According to GFN1-xTB (tight binding), ordered Sn0.6Si0.2Ge0.2 (No. 160) (remark: doubtful: it includes the strain energy of another functional's geometry) has an alloy formation enthalpy from the R3m parent compounds Sn3Ge2 and Sn3Si2 of -48.43 meV per atom.